clean Ge(001)-(2×1) surface, band of the symmetric B-H stretch of BH2 bonded to two Ge (one mode per cell) at the reacting site after the step BH3(g) → BH2* + H* (at the two atoms of one dimer (bare Ge and bare Ge)), A_cell = 2.6 nm² by PBEsol (remark: other bonds also changed, which the equation doesn't show; the product may have lower forms) -> mean length of the stretching bonds 1.213 Å
(101)-oriented alpha-cristobalite SiO2 with 4.9 Q3 Si-OH surface sites per nm², band of the O-C stretch of CH3 bonded to O (the 3rd highest in wavenumber of 3 such; one mode per cell) at the reacting site before the step O-Hf(OMe)3* + H2S → O-Hf(OMe)2(SH)* + MeOH (earlier: Hf(OMe)4 monomer binds at O-H and loses OMe as MeOH), A_cell = 1.6 nm² by rev-vdW-DF2 -> mean length of the stretching bonds 1.431 Å
amorphous Si3N4 with 4.3 NH2 and 4.3 NH per nm², band of the antisymmetric Hf-Cl stretch of Cl bonded to Hf (mixed with the Hf-N stretch of NH2 bonded to Hf and Si; one mode per cell) at the reacting site after the step N-H* + HfCl4 → N-HfCl3* + HCl, 1.2 nm² cell by rev-vdW-DF2 (remark: one small patch, and a learned potential made the glass; the product may have lower forms) -> mean length of the stretching bonds 2.349 Å
H/Si(001)-(2×1) (fully covered apart from the reacting sites), band of the antisymmetric Ge-H stretch of GeH3 bonded to Ge (mixed with the antisymmetric Ge-H stretch of GeH3 bonded to Si; 2 modes per cell) at the reacting site after the step Ge2H6(g) → GeH3* + GeH3* (at the two atoms of one dimer (bare Si and bare Ge)), A_cell = 2.4 nm² by PBEsol (remark: the product may have lower forms) -> mean length of the stretching bonds 1.536 Å